{"formula": "UAsTe", "sg": "I4/mmm", "xc": "r2SCAN+rVV10", "G-modulus [GPa]": 48, "Young's modulus of elasticity [GPa]": 119}